Computed values

| Compound | Space group | Method | DOS within ~0.2 eV of EF [states/eV per atom] |
|---|---|---|---|
| Al3 Cu1 Ir2 Ru2 | R-3m, #166 | v2-sregTM | 0.660 |